| compound | space group | theory | result | expt. |
|---|---|---|---|---|
| Pt$_3$Ir$_3$Na$_2$B$_4$ | #191 | DFT-r2SCAN | theoretical density 12.95 g/cc; atomisation energy per atom 5.81 eV atom⁻¹; electronic DOS g(E$_F$) 0.25 per eV per atom | - |
| MoKS$_2$ | #2 | DFT-r2SCAN | theoretical density 4.23 g/cc; atomisation energy per atom 4.14 eV atom⁻¹ | - |
| AlCuS$_2$ | #14 | DFT-r2SCAN | theoretical density 3.74 g/cc; atomisation energy per atom 4.15 eV atom⁻¹ | AlCuS2 (chalcopyrite, I-42d): density = 3.47 g/cm³ |
| Fe$_3$SrO$_5$ | #63 | r2SCAN+U | theoretical density 5.48 g/cc; formation energy with respect to competing phases 31 meV atom⁻¹ | - |